[HSE06 ΔSCF on r²SCAN geometries] zincblende GaP, Zn_Ga–v_P pair, charge 0, atom: P with 1 Zn at 2.29 Å and 3 Ga at 2.34 to 2.36 Å, 2.3 Å from the defect (remark: such values missed their lab check, which had only other elements; one k-point can split like atoms by about 0.3 eV): P 2p BE shift vs. pristine crystal = -0.28 eV
[r²SCAN] amorphous In-Ga-O with In:Ga = 1:5, O atom (bonded to 1 In and 2 Ga; to 1 In and 3 Ga without the defect; 2.88 Å from the defect) at interstitial H (charge +1; as a hydroxyl; nearest metals Ga at 2.5 Å, In at 2.6 Å, Ga at 2.6 Å, Ga at 2.7 Å and In at 2.8 Å) (remark: not checked against measurements; a learned potential made the glass; without the cell's charged background, about 0.2 eV higher per unit of positive charge; with the core hole its sign may differ): O 1s binding energy shift in the initial-state approximation, relative to the O mean in the pristine film = 0.52 eV, initial-state ΔBE(O 1s) vs. the same atom without the defect = 0.29 eV
[HSE06 on r²SCAN+rVV10 geometries] Y dopant on the Zn sublattice at the (21-30)-plane 180° domain wall in wurtzite ZnO, an IDB* with a kink every 2½ cells, whose step moves those kinks, charge +1, one defect per 89 Å² of wall (remark: not checked against measurements; uncorrected for its images' field, which can attract the wall): defect–wall interaction energy, with attraction counted as positive = 0.112 eV, absolute energy difference between the two domains = 0.001 eV
[r²SCAN+rVV10 on rev-vdW-DF2 geometries] clean Au(111), ordered monolayer of the phosphonic acid C12H11O3P (R-PO(OH)2 → RPO3H* + ½ H2, R = biphenyl-4-yl), 4.58 molecules per nm², 2 per cell (remark: not checked against measurements; without the herringbone reconstruction): grafting energy per molecule from the vapour onto the ungrafted surface (favourable when negative) = -1.30 eV, work function of the bare surface = 5.29 eV
[DD-RSH-CAM] Al4Sb3As (P-43m), Rh_Al center, an ordered alloy (remark: a lower state may be missing): ZPL position for electron capture by a center of charge +1 = 1.14 eV, reorganization energy for electron capture by the q = +1 defect = 0.13 eV, mean energy of the phonons coupled to electron capture by a center of charge +1 = 25 meV, Huang–Rhys factor (lower bound) for electron capture in the +1 charge state = 5.3, classical ΔE_b for nonradiative electron capture at charge +1 = 1.97 eV, luminescence band maximum for radiative capture of an electron by the defect with charge +1 = 1.01 eV
[BEEF-vdW on rev-vdW-DF2 geometries] clean Re(0001), ordered monolayer of the thiol C6H6S (R-SH → RS* + ½ H2, R = phenyl), 4.36 molecules per nm², 2 per cell (remark: this kind of calculation missed its lab check; such changes were mostly too negative): work function change upon coating = -1.56 eV
[r²SCAN] O diffusion along the Σ7 (321)[-111] symmetric tilt grain boundary in bcc Mo (remark: this method missed its lab check): activation energy Q for diffusion parallel to [-111], incl. any defect formation = 0.46 eV, activation energy Q for diffusion parallel to [1-45], incl. any defect formation = 2.52 eV
[GGA-PBEsol] a-SiO2 (4.1 OH/nm²), band of the O-H stretch of OH bonded to Si (2 modes per cell) at the reacting site after the step O-H* + O-MoOCl3* → (O)2MoOCl2* + HCl (earlier: MoOCl4 binds at O-H and loses Cl as HCl), 1.5 nm² cell (remark: one small patch, and a learned potential made the glass; another conformer than in r2SCAN+rVV10; the product may have lower forms): ⟨d⟩ of the stretching bonds = 0.970 Å
[transition-state theory on r²SCAN+rVV10 with PBEsol's prefactor] a single H adatom on Ir(110) (remark: this method missed its lab check on barriers; the program warned about an electronic state; the slab's magnetism may be an artefact): single-path hopping rate in the most favourable direction at 25 °C = 1.1e+11 s⁻¹, single-path hopping rate in the most favourable direction at 100 °C = 3.2e+11 s⁻¹
[r²SCAN] zincblende GaAs (F-43m), Be_Ga–Ga_As pair, charge -1, C3v symmetry, atom: the defect's Be, with 3 As as neighbours: largest principal self-force constant with all other atoms frozen = 9.35 eV/Å², intermediate principal value of the onsite force-constant tensor Φ_ii (all other atoms clamped) = 9.35 eV/Å², self-force constant along the softest principal axis with the rest of the lattice frozen = 2.77 eV/Å²
[ωB97X-D3(BJ)] TS of the protolysis Ti(CH3O)2F2(g) + CH3OH(g) → Ti(CH3O)3F(g) + HF(g), singlet path: distance between the H and F atoms of the bond being made = 1.11 Å, Mayer bond order of the developing hydrogen–fluorine bond = 0.54
[transition-state theory with Eckart tunneling on r²SCAN-D4//ωB97X-D3(BJ)] Al(N(CH3)2)3 + N2H4 → Al(N(CH3)2)2(NH2NH) + HN(CH3)2 (gas phase) (remark: the same calculation in ωB97M-V missed its lab check on rates; a lower saddle may exist; overstated, as the saddle lies below the reactants): log10(k_∞/cm³ molecule⁻¹ s⁻¹) at 100 °C = -9.7, log10(k_∞/cm³ molecule⁻¹ s⁻¹) at 200 °C = -10.5, log10(k_∞/cm³ molecule⁻¹ s⁻¹) at 300 °C = -11.0, log10(k_∞/cm³ molecule⁻¹ s⁻¹) at 400 °C = -11.4
[r²SCAN-D4//ωB97X-D3(BJ)] gas-phase oxidative addition of CH3OH to Ir(Me-amd)(CO) to give IrH(Me-amd)(CH3O)(CO), Me-amd: N,N'-dimethylacetamidinate (remark: the same calculation in ωB97M-V missed its lab check on activation energies): H(TS) − H(separated reactants) at 298 K on the singlet (S = 0) surface = -73.0 kJ/mol
[r²SCAN] (Sc, Cl)-codoped ZrO2 in the antipolar Pbca structure (3.12% cation and 1.56% anion substitution, respectively), stress-free, one quasi-random Zr31ScO63Cl cell (remark: not checked against measurements): E − E_Pca2_1 = -10.9 meV per formula unit
[RPBE on r²SCAN geometries] Na substituting for Ru in amorphous Ru37Ta37N26, mean over sites (remark: not checked against measurements; a learned potential made the glass; only 1 site gave a value; sites were chosen for an easy hop of the host's atom): energy gained on bringing a Ru vacancy from far away to a neighbouring site = 0.33 eV
[r²SCAN on rescaled PBEsol geometries] Ni (Fm-3m), freestanding 0.73 nm thick membrane with (110) surface orientation, made, 6 atomic layers: N(E_F) = 0.947 states/(eV atom)